Task: estimate the transition-state theory on rev-vdW-DF2//r2SCAN+rVV10 result for the reaction Hf(OiPr)4 → Hf(OiPr)3* + OiPr* (Hf(OiPr)4 = tetraisopropoxohafnium) on amorphous HfO2 with 6.7 OH per nm² (2.39 nm² cell, gas at 10 Pa) (remark: this method missed its lab check on sticking probabilities; one patch of a glass that a learned potential made; other bonds change too; the saddle may be that of another motion; with estimated vibrations).
Answer: log10 of the rate constant of the reaction from the adsorbed state in s⁻¹ (250 °C) -2.1